Simulation summary

Q: What does r²SCAN+rVV10 give for a (101)-oriented CdSe4Y2 surface (Pnma, No. 62)?
A: The ionization potential is 5.35 eV.

Q: What does r2SCAN give for AlLiMgP2 (P21/c, No. 14)?
A: The theoretical density is 2.12 g/cm3, the energy relative to competing phases is 61 meV per atom and the energy of cohesion is 3.51 eV atom⁻¹.

Task: estimate the r2SCAN result for CsNb3O10Ra2 (P4/mmm, No. 123).
Answer: atomic volume 16.1 Å³/atom

Task: estimate the r2SCAN result for HfCoRuGa (F-43m).
Answer: atomic volume 14.2 Å³/atom